Task: estimate the DFT (r2SCAN) result for a neutral nitrogen vacancy defect (Vac_{N}) in Ga2Ca3N4 (C2/c, no. 15) (8f site at (0.16, 0.08, 0.57), N-rich conditions).
Answer: defect formation energy 3.27 eV

Task: estimate the DFT (r2SCAN) result for a neutral sulfur vacancy defect (Vac_{S}) in HgCu2SiS4 (Pmn21, no. 31) (under S-rich growth conditions, 2a site at x = 0, y = 0.71, z = 0.66).
Answer: defect formation energy 1.99 eV

Task: estimate the DFT (r2SCAN) result for a neutral S vacancy in Cu2SiS3 (Cmc21) (site 8b at 0.16 0.18 0.38, S-rich).
Answer: defect formation energy 2.65 eV

Task: estimate the DFT (r2SCAN) result for a neutral Pt vacancy in Mg2Pt5Ga (Pbam) (site 2b at 0 0 0.5, Pt-rich).
Answer: defect formation energy 1.40 eV

Task: estimate the DFT (r2SCAN) result for a neutral Ge vacancy in Al2GeS (I-42d) (Ge-rich).
Answer: defect formation energy 2.44 eV

Task: estimate the DFT (r2SCAN) result for a neutral boron vacancy defect (Vac_{B}) in Mg3BN3 (P63/mmc, no. 194) (under boron-rich conditions).
Answer: defect formation energy 5.91 eV

Q: What does DFT (r2SCAN) give for a neutral scandium vacancy defect (Vac_{Sc}) in Ba2Sc2B4O11 (C2/c, no. 15) (under Sc-rich growth conditions, 4a site at x = 0, y = 0, z = 0)?
A: The defect formation energy is 13.42 eV.

Q: What does DFT (r2SCAN) give for a neutral indium vacancy defect (Vac_{In}) in In7Pd3 (Im-3m, no. 229) (lattice site 12d, (x, y, z) = (0.25, 0, 0.5), μ_In at the In-rich limit)?
A: The defect formation energy is 1.62 eV.

Task: estimate the DFT (r2SCAN) result for a neutral boron vacancy defect (Vac_{B}) in Co2FeB (Pnma, no. 62) (under boron-rich conditions).
Answer: defect formation energy 1.02 eV

Q: What does r2SCAN+rVV10 give for a neutral gold vacancy defect (Vac_{Au}) in SnAuTe (P213, no. 198) (under gold-rich conditions)?
A: The defect formation energy is 0.90 eV.

Q: What does r2SCAN+rVV10 give for a neutral antimony vacancy defect (Vac_{Sb}) in ordered Ga0.875Al0.125Sb (F-43m, no. 216) (16e site (0.88, 0.88, 0.88), under Sb-rich conditions) (remark: ends as Ga on Sb's site beside a vacancy of Ga)?
A: The defect formation energy is 2.86 eV.

Task: estimate the DFT (r2SCAN) result for a neutral tantalum vacancy defect (Vac_{Ta}) in ordered LiTa0.25Nb0.75O3 (R3, no. 146) (under tantalum-rich conditions).
Answer: defect formation energy 14.41 eV

Q: What does DFT (r2SCAN) give for a neutral oxygen vacancy defect (Vac_{O}) in Cu6La2Ba4O13 (Fmmm, no. 69) (under O-rich growth conditions, 4a site at x = 0, y = 0, z = 0)?
A: The defect formation energy is 1.19 eV.

Task: estimate the DFT (r2SCAN) result for a neutral lanthanum vacancy defect (Vac_{La}) in Ru3LaSi2 (P6/mmm, no. 191) (under lanthanum-rich conditions).
Answer: defect formation energy 4.67 eV

Task: estimate the DFT (r2SCAN) result for a neutral germanium vacancy defect (Vac_{Ge}) in Ga3Sr3Ge2SbO14 (P321, no. 150) (under germanium-rich conditions).
Answer: defect formation energy 9.11 eV

Q: What does DFT (r2SCAN) give for a neutral vanadium vacancy defect (Va_{V}) in Au4V (I4/m, no. 87) (under vanadium-rich conditions)?
A: The defect formation energy is 0.78 eV.